{"formula": "TaMo2", "sg": "I4/mmm", "xc": "PBEsol", "crystal density [g cm⁻³]": 12.88, "mean nearest-neighbour (NN) spacing [angstrom]": 2.730, "lattice constant a [angstrom]": 3.170, "lattice parameter c [angstrom]": 9.569, "mean distance between the molybdenum site and the 8 closest atoms [angstrom]": 2.741}
{"formula": "TiHfCN", "sg": "P4/mmm", "xc": "LDA", "lowest optical-branch frequency at the BZ center (negative for an imaginary mode) [cm-1]": 231.8}